First-principles data

[r²SCAN+rVV10] potassium calcium praseodymium chloride KCaPrCl6 (space group P-31c, No. 163): cell volume per atom = 31.7 A^3/atom